Calculations on half-Heusler NbFeSb with DFT (r2SCAN) yield a shear modulus (isotropic average) of 89.0 GPa, an E_iso of 229 GPa, a Poisson coefficient ν in the isotropic approximation of 0.287, an elastic modulus C11 of 342 GPa, an elastic modulus C12 of 97.5 GPa and an elastic modulus C13 of 97.5 GPa.

With rev-vdW-DF2, we obtain for skutterudite LaRu4P12 a shear modulus (isotropic average) of 102 GPa, an E_iso of 254 GPa, a Poisson coefficient ν in the isotropic approximation of 0.245, an elastic modulus C11 of 301 GPa, an elastic modulus C12 of 98.9 GPa and an elastic modulus C13 of 98.9 GPa.